An In atom (bonded to 5 O; 2.84 Å from the defect) at an O vacancy (charge +2; the missing O was bonded to 3 In and 1 Ga; nearest metals In at 2.0 Å, Ga at 2.2 Å, In at 2.4 Å, In at 2.8 Å and Zn at 3.5 Å) in low-density amorphous InGaZnO4 (4.75 g/cm³) was studied in DFT (r2SCAN) (remark: such values missed their lab check, which had only other elements; a learned potential made the glass), where its ¹¹⁵In C_Q equals -118 MHz and its electric-field-gradient (EFG) asymmetry η equals 0.66.